DFT results

[MS2] cubic Pb₂ScNbO₆: electron band mass = 0.26 m0
[HSE06] LaPtSn2Si (space group I4mm): formation enthalpy = -0.8 eV atom⁻¹
[r2SCAN] Ta₃Cu₂Al₄ (space group C2/m): mean Ta-site bond distance (CN = 14) = 2.862 angstrom
[EAM (force field)] PtPd (space group Pmmn): mean atomic volume = 15 Å^3/atom